1. amorphous phase of Y₂Si₂O₇, one triplet O2 molecule, at the migration bottleneck of one glass model, centred 1.75 Å from the nearest atom before gas insertion, tightest contact 2.23 Å from guest O to host O: rev-vdW-DF2 on r2SCAN+rVV10 geometries (remark: not checked against measurements; a learned potential made the glass; bonds of the glass change; the search can miss sites where the gas takes an electron or reacts; what the saddle joins is unconfirmed; the barrier is only a lower bound for its path; the gas is partly an ion, which semilocal DFT favours; some of the gas's spin passes to the glass; one of the path's saddles is unconfirmed, so the barrier may be too low; a lower path may be missing) activation energy for permeation, from the gas phase to the top of the easiest path through the glass 2.69 eV, overall diffusion barrier along the optimal minimum-energy path (MEP) through the glass, referenced to the lowest-energy site 2.33 eV
2. amorphous phase of GeSe₂, one CO molecule: PBE0-D3(BJ) on r2SCAN+rVV10 geometries (remark: not checked against measurements; a learned potential made the glass; in some cells a lower path may be missing, or one of the path's saddles is unconfirmed, so the barrier may be too low, or what the saddle joins is unconfirmed, or the top is approximate, as no saddle converged) activation energy for permeation, from the gas phase to the top of the easiest path through the glass (median of 5 cells) 0.49 eV